With r2SCAN+rVV10, we obtain for wurtzite Al0.67Sc0.33N with Y on 16.7% of the cation sites ((0001) film at -2% biaxial strain, one quasi-random Al24Sc16Y8N48 cell, lowest unconstrained path found for polarization reversal in 48 formula units) a volume per cation at the transition state of 25.06 Å^3, a c/a at the transition state of 1.559 and a calculated electronic band gap (at the transition state) of 3.02 eV.
With r2SCAN+rVV10, we obtain for the polar Pca2₁ phase of Hf0.5Zr0.5O2 with 3.12 cat.% Y and F on 1.56% of anion sites (no applied stress, one quasirandom Zr16Hf15YO63F supercell, single-domain homogeneous reversal, Pbcm-mediated, O crossing from one side of the cation planes to the other) a volume per cation at the transition state of 32.90 Å^3 and a calculated electronic band gap (at the transition state) of 4.66 eV.